DFT results

Ir [Fm-3m], free-standing 2.31 nm thick (100) film, 12 atomic layers, 300 K, current along [001] by DFT (r2SCAN) (remark: not checked against measurements) -> ballistic conductance per width 49.8 G₀/nm, ballistic conductance per cross-sectional area 1.67 ×10¹⁵ S/m², ratio to the bulk's ballistic conductance per area 0.826, ratio to the bulk's conductivity (at the same constant relaxation time) 0.661
cubic Rh [Fm-3m, #225], freestanding 0.27 nm (110) film, 2 monolayers, 300 K, transport along [001] by PBEsol on rescaled r2SCAN geometries (remark: not checked against measurements) -> ballistic conductance per width 4.99 G₀/nm, ballistic conductance per cross-sectional area 1.45 ×10¹⁵ S/m², ratio to the bulk's ballistic conductance per area 0.604, ratio to the bulk's conductivity (at the same constant relaxation time) 0.307